{"compound": "monoclinic CuZn(SO4)2", "space_group": "P2_1/c, monoclinic", "method": "r2SCAN shifted to the HSE06 gap", "photon energy hν at the 1 per micron onset of direct absorption [eV]": 3.96, "calculated absorption threshold measured from the band-gap energy [eV]": 0.04, "photon energy hν at the 10 per micron onset of direct absorption [eV]": 4.11, "α_dir(589 nm) [per μm]": 0.00, "ideal solar cell efficiency for a 0.5 μm thick absorber with direct absorption only [%]": 0.0}
{"compound": "rhombohedral Cs3Tl3VBr8", "space_group": "R-3m, rhombohedral", "method": "r2SCAN+U+rVV10 shifted to the HSE06 gap", "photon energy hν at the 1 per micron onset of direct absorption [eV]": 4.53, "calculated absorption threshold measured from the band-gap energy [eV]": 1.23, "photon energy hν at the 10 per micron onset of direct absorption [eV]": 5.14, "α_dir(589 nm) [per μm]": 0.00, "ideal solar cell efficiency for a 0.5 μm thick absorber with direct absorption only [%]": 0.5}
{"compound": "tetragonal Na4HfTe4", "space_group": "I-42m, tetragonal", "method": "r2SCAN+rVV10 shifted to the HSE06 gap", "photon energy hν at the 1 per micron onset of direct absorption [eV]": 3.15, "calculated absorption threshold measured from the band-gap energy [eV]": 0.27, "photon energy hν at the 10 per micron onset of direct absorption [eV]": 3.37, "α_dir(589 nm) [per μm]": 0.00, "ideal solar cell efficiency for a 0.5 μm thick absorber with direct absorption only [%]": 2.9}
{"compound": "tetragonal CsRbCdCl4", "space_group": "I4mm, tetragonal", "method": "r2SCAN+rVV10 shifted to the HSE06 gap", "photon energy hν at the 1 per micron onset of direct absorption [eV]": 5.10, "calculated absorption threshold measured from the band-gap energy [eV]": 0.54, "photon energy hν at the 10 per micron onset of direct absorption [eV]": 5.60, "α_dir(589 nm) [per μm]": 0.00, "ideal solar cell efficiency for a 0.5 μm thick absorber with direct absorption only [%]": 0.0}